Formula	Space group	System	Method	Remark	Electron affinity [eV]
MgCd2Hg2Te5(100) surface	Imm2	9.2 Å thin film	MS-B86bl	-	3.90
HgGa2Se2(010) surface	C2/m	9.3 Å thin film	r²SCAN	-	4.04
AgCdInSe3	Cm	(010) surface, 10.7 Å film	PBEsol+D3(BJ)	-	4.57
FeGeOSe	Pca2_1	freestanding sheet, 1-layer-thick film	HSEsol	not the ground state	3.53